First-principles data

OH-terminated amorphous HfO₂ (6.7 OH nm⁻²), trimethylgallium adsorbed on a full inhibitor layer of butanethiol (bound by BuSH + OH* → C4H9S* + H2O; 3.3 per nm²), less one molecule per cell,, surface cell area 1.19 nm²
functional: transition-state theory on HSE06-D3(BJ)//r2SCAN+rVV10
remark: not checked against measurements; one patch of a glass that a learned potential made; with estimated vibrations
Ea(molecular desorption, 250 °C) in the Arrhenius rate law: 1.04 eV
base-10 logarithm of the rate constant for desorption of the intact molecule in s⁻¹ at 150 °C: 6.8
base-10 logarithm of the rate constant for desorption of the intact molecule in s⁻¹ at 250 °C: 9.1
base-10 logarithm of the rate constant for desorption of the intact molecule in s⁻¹ at 350 °C: 10.7

OH-terminated amorphous SiO₂ (4.1 OH nm⁻²), bis(ethylcyclopentadienyl)ruthenium adsorbed on a full inhibitor layer of phenol (bound by phenol + OH* → C6H5O* + H2O; 4.1 per nm²), less one molecule per cell,, surface cell area 1.45 nm²
functional: transition-state theory on optB88-vdW//r2SCAN+rVV10
remark: not checked against measurements; one patch of a glass that a learned potential made; the slab has a lower form; with estimated vibrations
Ea(molecular desorption, 250 °C) in the Arrhenius rate law: 1.02 eV
base-10 logarithm of the rate constant for desorption of the intact molecule in s⁻¹ at 150 °C: 6.1
base-10 logarithm of the rate constant for desorption of the intact molecule in s⁻¹ at 250 °C: 8.4
base-10 logarithm of the rate constant for desorption of the intact molecule in s⁻¹ at 350 °C: 10.0

bare W(110), MoCl5 adsorbed on a full inhibitor layer of octylphosphonic acid (bound by OctPO3H2 → PC8H18O3* + ½ H2; 5.4 per nm²), less one molecule per cell,, 1.48 nm² cell
functional: transition-state theory on rev-vdW-DF2//r2SCAN+rVV10
remark: not checked against measurements; the adsorbed precursor is ionized, so this holds only at about one per cell; the reference layer relaxed to a lower form; with estimated vibrations
Ea(molecular desorption, 400 °C) in the Arrhenius rate law: 1.20 eV
base-10 logarithm of the rate constant for desorption of the intact molecule in s⁻¹ at 250 °C: 5.2
base-10 logarithm of the rate constant for desorption of the intact molecule in s⁻¹ at 400 °C: 7.8
base-10 logarithm of the rate constant for desorption of the intact molecule in s⁻¹ at 550 °C: 9.5

bare Mo(110), MoF6 adsorbed on a full inhibitor layer of trimethoxy(propyl)silane (bound by Si(nPr)(OMe)3 → SiC5H13O2* + CH2O* + ½ H2; 2.0 per nm²), less one molecule per cell,, 1.54 nm² cell
functional: transition-state theory on optB88-vdW//r2SCAN+rVV10
remark: not checked against measurements; the reference layer relaxed to a lower form; with estimated vibrations
Ea(molecular desorption, 400 °C) in the Arrhenius rate law: 4.43 eV
base-10 logarithm of the rate constant for desorption of the intact molecule in s⁻¹ at 250 °C: -26.5
base-10 logarithm of the rate constant for desorption of the intact molecule in s⁻¹ at 400 °C: -17.0
base-10 logarithm of the rate constant for desorption of the intact molecule in s⁻¹ at 550 °C: -10.9

amorphous Ta2O5 with 4.7 OH per nm², (1,3-cyclohexadiene)(p-cymene)ruthenium adsorbed, 1.27 nm² cell
functional: transition-state theory on r2SCAN+rVV10
remark: not checked against measurements; one patch of a glass that a learned potential made; the slab has a lower form
Ea(molecular desorption, 250 °C) in the Arrhenius rate law: 1.37 eV
log10 of the frequency factor for molecular desorption in s⁻¹ at 250 °C: 19.1
base-10 logarithm of the rate constant for desorption of the intact molecule in s⁻¹ at 150 °C: 2.7
base-10 logarithm of the rate constant for desorption of the intact molecule in s⁻¹ at 250 °C: 5.9
base-10 logarithm of the rate constant for desorption of the intact molecule in s⁻¹ at 350 °C: 8.0
base-10 logarithm of the rate constant for desorption of the intact molecule in s⁻¹ at 450 °C: 9.5

OH-terminated amorphous Al₂O₃ (7.2 OH nm⁻²), MoO2Cl2 adsorbed on a full inhibitor layer of butylsilane (bound by SiH3(nBu) + H* → SiC4H11* + H2; 2.7 per nm²), less one molecule per cell,, surface cell area 1.11 nm²
functional: transition-state theory on r2SCAN+rVV10
remark: not checked against measurements; one patch of a glass that a learned potential made; the slab has a lower form; with estimated vibrations
Ea(molecular desorption, 400 °C) in the Arrhenius rate law: 0.80 eV
log10 of the frequency factor for molecular desorption in s⁻¹ at 400 °C: 18.2
base-10 logarithm of the rate constant for desorption of the intact molecule in s⁻¹ at 250 °C: 10.5
base-10 logarithm of the rate constant for desorption of the intact molecule in s⁻¹ at 400 °C: 12.3

clean (100) surface of TiN, tricarbonyl(trimethylenemethane)ruthenium adsorbed on a full inhibitor layer of dichlorodimethylsilane (bound by SiMe2Cl2 → SiC2H6Cl* + Cl*; 1.7 per nm²), less one molecule per cell,, surface cell area 1.78 nm²
functional: transition-state theory on rev-vdW-DF2//r2SCAN+rVV10
remark: not checked against measurements; its electronic state is in doubt; with estimated vibrations
Ea(molecular desorption, 250 °C) in the Arrhenius rate law: 0.92 eV
base-10 logarithm of the rate constant for desorption of the intact molecule in s⁻¹ at 150 °C: 8.4
base-10 logarithm of the rate constant for desorption of the intact molecule in s⁻¹ at 250 °C: 10.5
base-10 logarithm of the rate constant for desorption of the intact molecule in s⁻¹ at 350 °C: 11.9

bare Ru(0001), bis(cyclopentadienyl)dimethylhafnium adsorbed on a full inhibitor layer of butanal (bound by butanal → C4H7O* + ½ H2; 3.8 per nm²), 1.57 nm² cell
functional: transition-state theory on r2SCAN+rVV10
remark: not checked against measurements; with estimated vibrations
Ea(molecular desorption, 250 °C) in the Arrhenius rate law: 0.61 eV
log10 of the frequency factor for molecular desorption in s⁻¹ at 250 °C: 17.8
base-10 logarithm of the rate constant for desorption of the intact molecule in s⁻¹ at 150 °C: 10.5
base-10 logarithm of the rate constant for desorption of the intact molecule in s⁻¹ at 250 °C: 11.9
base-10 logarithm of the rate constant for desorption of the intact molecule in s⁻¹ at 350 °C: 12.8

bare Cu(110) surface, bis(ethylcyclopentadienyl)ruthenium adsorbed on a full inhibitor layer of (dimethylamino)trimethylsilane (bound by SiMe3(NMe2) → SiC5H14N* + ½ H2; 1.9 per nm²), less one molecule per cell,, surface cell area 1.08 nm²
functional: transition-state theory on optB88-vdW//r2SCAN+rVV10
remark: not checked against measurements; with estimated vibrations
Ea(molecular desorption, 250 °C) in the Arrhenius rate law: 1.45 eV
base-10 logarithm of the rate constant for desorption of the intact molecule in s⁻¹ at 150 °C: 0.4
base-10 logarithm of the rate constant for desorption of the intact molecule in s⁻¹ at 250 °C: 3.7
base-10 logarithm of the rate constant for desorption of the intact molecule in s⁻¹ at 350 °C: 6.0

Si(100)-(2×1) surface with one NH₂ and one H per dimer and all NH₂ groups aligned on one side of the row, tetrakis(dimethylamido)hafnium adsorbed on a full inhibitor layer of butanethiol (bound by BuSH + NH2* → C4H9S* + NH3; 3.4 per nm²), less one molecule per cell,, surface cell area 1.18 nm²
functional: transition-state theory on optB88-vdW//r2SCAN+rVV10
remark: not checked against measurements; with estimated vibrations
Ea(molecular desorption, 250 °C) in the Arrhenius rate law: 1.04 eV
base-10 logarithm of the rate constant for desorption of the intact molecule in s⁻¹ at 150 °C: 6.6
base-10 logarithm of the rate constant for desorption of the intact molecule in s⁻¹ at 250 °C: 9.0
base-10 logarithm of the rate constant for desorption of the intact molecule in s⁻¹ at 350 °C: 10.6

bare W-terminated WC(0001), tetrakis(ethylmethylamido)hafnium adsorbed, surface cell area 0.88 nm²
functional: transition-state theory on optB88-vdW//r2SCAN+rVV10
remark: not checked against measurements; a lower, reacted state exists; crowded by its periodic images
Ea(molecular desorption, 250 °C) in the Arrhenius rate law: 3.64 eV
base-10 logarithm of the rate constant for desorption of the intact molecule in s⁻¹ at 150 °C: -19.1
base-10 logarithm of the rate constant for desorption of the intact molecule in s⁻¹ at 250 °C: -10.8
base-10 logarithm of the rate constant for desorption of the intact molecule in s⁻¹ at 350 °C: -5.2
base-10 logarithm of the rate constant for desorption of the intact molecule in s⁻¹ at 450 °C: -1.2